Simulation summary

MoN2W (Pmm2), Zr(W) center, 1-in-8 replacement / optB88-vdW / density of states within about 0.4 eV of the Fermi level: 0.509 states/eV per atom
N2NbTi (P4/mmm) / PBEsol / density of states within about 0.4 eV of the Fermi level: 0.458 states/eV per atom
Ti4IrNi3Si4 (Pm), neutral Ir-on-Ni antisite (site 3 of 3), 24-atom cell / AM05 / density of states within about 0.4 eV of the Fermi level: 0.640 states/eV per atom
Co6NbTa (P-6m2), neutral H(i) center, periodic cell with 24 atoms / optB88-vdW+U / density of states within about 0.4 eV of the Fermi level: 0.811 states/eV per atom
copper(II) sulfide (Cmcm), P(S) center (5-fold site), P doping level: 16.7% / LDA / density of states within about 0.4 eV of the Fermi level: 0.402 states/eV per atom
EuP12Ru4 (Im-3), Os(Ru) center, 1-in-8 replacement / r²SCAN (remark: doubtful) / density of states within about 0.4 eV of the Fermi level: 0.302 states/eV per atom / spin polarisation near the Fermi level: 28.73 %
copper ferrite (I41/amd) / PW91 / density of states within about 0.4 eV of the Fermi level: 0.752 states/eV per atom / spin polarisation near the Fermi level: -89.28 % / largest spin moment on one atom: 1.385 μB
pyrite-type SiP2 (Pa-3), neutral Si-on-P antisite, 24-atom cell / LDA / density of states within about 0.4 eV of the Fermi level: 0.193 states/eV per atom
ZrMoS4 (P-6m2), neutral Zr-on-Mo antisite, 24-atom cell / rev-vdW-DF2 (remark: doubtful: the average over energy may be far from the value at the Fermi level itself, and can even change the other way) / density of states within about 0.4 eV of the Fermi level: 0.395 states/eV per atom
Nb3S4Se4W (P1) / vdW-DF-C09 (remark: doubtful) / density of states within about 0.4 eV of the Fermi level: 0.560 states/eV per atom
NbO4W (P-6m2), Sb(Nb) center, 1-in-4 replacement / LDA / density of states within about 0.4 eV of the Fermi level: 0.266 states/eV per atom
Ge3Si3C2 (Pmm2), B substituting for Ge (site 5 of 6), 16.7% B / GFN1-xTB (tight binding) / density of states within about 0.4 eV of the Fermi level: 0.162 states/eV per atom
ThCr2Si2-type BaPd2As2 (I4/mmm), neutral As vacancy, 25-atom cell / PBE / density of states within about 0.4 eV of the Fermi level: 0.482 states/eV per atom
NiSi2Ti (P4/mmm), Pd(Ni) center, Pd doping level: 25% / LDA / density of states within about 0.4 eV of the Fermi level: 0.485 states/eV per atom
SeSi2Sr5 (P4/mmm) / WC / density of states within about 0.4 eV of the Fermi level: 0.626 states/eV per atom
Si4TaTi (F222), Sc(Ti) center, 1-in-6 replacement / r²SCAN / density of states within about 0.4 eV of the Fermi level: 0.248 states/eV per atom
TaWMo2N4 (P3m1), neutral N vacancy (next to 1 Mo and 3 Ta), 32-atom cell / PBEsol / density of states within about 0.4 eV of the Fermi level: 0.606 states/eV per atom
Fe2PdCo3Ni3 (P31m) / LDA / density of states within about 0.4 eV of the Fermi level: 1.216 states/eV per atom / spin polarisation near the Fermi level: -53.65 % / largest spin moment on one atom: 2.500 μB
HfN5Ti2Zr2 (I4/mmm) / AM05 / density of states within about 0.4 eV of the Fermi level: 0.396 states/eV per atom
Ga4N3P (P3m1), neutral N vacancy (site 2 of 3), 32-atom cell / PBE / density of states within about 0.4 eV of the Fermi level: 0.120 states/eV per atom
Hf2Ta2NbC5 (Cm) / r²SCAN / density of states within about 0.4 eV of the Fermi level: 0.257 states/eV per atom
EuSi4Sr (I-4m2) / r²SCAN (remark: doubtful) / density of states within about 0.4 eV of the Fermi level: 0.844 states/eV per atom
Co2Ni2Si5Zr3 (Pmm2), Ru(Co) center (next to 6 Si and 2 Zr), 1-in-4 replacement / r²SCAN (remark: doubtful: the average over energy may be far from the value at the Fermi level itself, and can even change the other way) / density of states within about 0.4 eV of the Fermi level: 0.329 states/eV per atom
Ga2Ge2Te5 (P-3m1) / PBE / density of states within about 0.4 eV of the Fermi level: 0.441 states/eV per atom